DFT results

AgTa₂ in P3̄m1 / MACE-MPA-0 (machine-learned potential) / minimum optical phonon frequency ω_min at the Γ point (imaginary modes negative): 44.40 cm-1
hexagonal Cl₃CsMg, +1% biaxial strain in the (0001) plane, other dimensions held / GGA-PBE / minimum optical phonon frequency ω_min at the Γ point (imaginary modes negative): 26.85 cm-1 / average electronic part of the relative permittivity: 2.589